First-principles data

PET-OMat-S (machine-learned potential) gives Mn₁₆GaGe (#12) (remark: without LO-TO splitting) a highest-frequency Γ mode without LO–TO splitting of 291 cm^-1.